amorphous In-Ga-Zn oxide (In:Ga:Zn = 3:1:1), O vacancy with one H 2.2 Å away (charge 0; as H on metal; the missing O was bonded to 2 In and 1 Ga; the metals nearest to the vacant site are In at 1.7 Å, Ga at 1.9 Å, In at 2.9 Å, Zn at 3.2 Å and In at 3.4 Å); HSE (remark: not checked against measurements; a learned potential made the glass; it may ionize in a larger cell); excess energy over the mean of the next higher and next lower charge states (positive means never the ground state) 1.04 eV
non-crystalline Ga2O3, interstitial H (charge 0; as H on metal; nearest metals Ga at 1.8 Å, Ga at 2.3 Å, Ga at 2.7 Å, Ga at 3.0 Å and Ga at 3.0 Å); HSE (remark: not checked against measurements; a learned potential made the glass); ½[ε(q+1/q) − ε(q/q−1)], positive if this form is never stable, counting only the hydride at -1 2.30 eV
amorphous InGaZnO4 of low density (5.24 g/cm³), interstitial H (charge 0; as H on metal; nearest metals Zn at 1.8 Å, Ga at 3.1 Å, Zn at 3.2 Å, In at 3.2 Å and In at 3.3 Å); HSE (remark: not checked against measurements; a learned potential made the glass); ½[ε(q+1/q) − ε(q/q−1)], positive if this form is never stable, counting only the hydride at -1 1.87 eV
a-InZnO (In:Zn = 5:1), O vacancy with one H 2.6 Å away (charge 0; as H on metal; the missing O was bonded to 3 In; the metals nearest to the vacant site are In at 2.0 Å, In at 2.1 Å, In at 2.3 Å, Zn at 3.3 Å and Zn at 3.3 Å); HSE (remark: not checked against measurements; a learned potential made the glass; it may ionize in a larger cell); excess energy over the mean of the next higher and next lower charge states (positive means never the ground state) 0.94 eV
amorphous oxide with a metal composition of In:Ga:Zn = 1:2:1, interstitial H (charge 0; as H on metal; nearest metals Zn at 1.6 Å, Ga at 2.6 Å, Zn at 3.2 Å, Ga at 3.4 Å and In at 3.4 Å); HSE (remark: not checked against measurements; a learned potential made the glass; the structure isn't a minimum in HSE06); ½[ε(q+1/q) − ε(q/q−1)], positive if this form is never stable, counting only the hydride at -1 2.12 eV
amorphous oxide with a metal composition of In:Ga:Zn = 3:2:1, O vacancy holding one H (charge 0; as H on metal; the missing O was bonded to 1 In, 1 Ga and 2 Zn; nearest metals Zn at 1.9 Å, Ga at 1.9 Å, Zn at 2.4 Å, In at 2.4 Å and Ga at 2.6 Å); HSE (remark: not checked against measurements; a learned potential made the glass); excess energy over the mean of the next higher and next lower charge states (positive means never the ground state) 0.94 eV